PBEsol + Landauer transport run on Σ25 (430)[001] symmetric tilt grain boundary in bcc Mo (remark: the same calculation in r2SCAN missed its lab check) finished: area-specific resistance = 0.542 fΩ m², mean electron reflection probability = 39.8 %, Landauer G/A = 0.7338 ×10¹⁵ S/m²